Ca on Ge(001) / r²SCAN / interface energy: -2.13 J/m²
Ba₂Bi₂O₅(101̄)/Sb₂Te₃(0001) stack / r2SCAN+rVV10 with HSE06 band edges / valence offset (film less substrate): -0.218 eV / conduction offset (film less substrate): 2.30 eV
P63mc MgTe(10-10) on P42/mnm SnO2(101), fit 2 / r2SCAN+rVV10 / work of separation: 1.27 J/m² / shortest distance across: 1.94 Å / interface dipole: -0.169 eV
HgI2 on Cu2WS4 / HSE06 with r2SCAN's spin-orbit shift / calculated lower sheet's gap: 2.48 eV / calculated upper sheet's gap: 2.56 eV
β-(AlₓGa₁₋ₓ)₂O₃ (x = 0.125)/β-Al₁.₂₅In₀.₅Ga₀.₂₅O₃ interface, strained to β-Ga₂O₃ (2̄01) / a dielectric-dependent hybrid + spin-orbit coupling (remark: this method failed a lab check: barrier for holes) / hole barrier from the first layer into the second: -0.120 eV
Cu₂CdGeTe₄(001) on ZnTe(100) / r2SCAN+rVV10 / work of separation: 0.932 J/m² / shortest distance across: 2.55 Å / interface dipole: -0.548 eV
HoHg(100) on BaTe(100) / r2SCAN+rVV10 / shortest distance across: 3.13 Å / interface dipole: 0.766 eV
Cr(110)–CaTiO₃(100) (orthorhombic perovskite structure) interface / r2SCAN+rVV10 / spacing: 1.48 Å
AgSi₃/a-HfO₂ / r²SCAN (remark: a learned potential made the glass; this method failed a lab check: effective work function on HfO₂) / effective work function: 3.61 eV
Cu₃Al(100) on HgCdTe₂(100) [zincblende (110)] / r2SCAN+rVV10 (remark: this method failed a lab check: work of separation) / work of separation: 1.10 J/m²
Ca₂Sn(100) on Sr₂Si(100) / r2SCAN+rVV10 / work of separation: 1.49 J/m² / shortest distance across: 3.13 Å / interface dipole: 0.745 eV
Fm-3m NaBr(100) on Pbam PbZrO3(001) / r2SCAN+rVV10 with HSE06 band edges / valence offset (film less substrate): -0.101 eV / conduction offset (film less substrate): 1.70 eV